DFT results

Crystal & Space group & Method & Remark & Energy of mixing from Pb4CdTe5 and Pb4CdSe5 in the I4/m structure [meV/atom] \\
\hline
Pb4CdTe3Se2 & No. 12 & r²SCAN & doubtful: the cell and its end members may not have kept one structure & 17.90 \\
Pb4CdTe2Se3 & No. 8 & PET-MAD-S 1.6 (machine-learned potential) & doubtful: the cell and its end members may not have kept one structure & 13.91 \\